a free-standing (110) film of 8 cation layers cut from monoclinic (P21/c) HfO2, with 3 HCl taken up on each face per 38 Å² cell by r2SCAN+rVV10 (remark: not checked against measurements; some molecules are loosely bound and turn easily; sensitive to the arrangement of H) → average nearest-neighbour bond length in cation plane 7 starting from the higher-vacuum-level face 2.149 angstrom, average nearest-neighbour bond length in cation plane 8 starting from the higher-vacuum-level face 2.197 angstrom